DFT results

1. pilsenite (Bi4Te3), cadmium dopant on a bismuth site (Cd_{Bi}) (3-fold site), sublattice concentration 1/16: r²SCAN unit-cell edge length a 4.462 Å, lattice parameter c 43.12 Å, average distance from the dopant site to its 3 nearest neighbors 2.934 Å, change in average atomic volume -1.504 %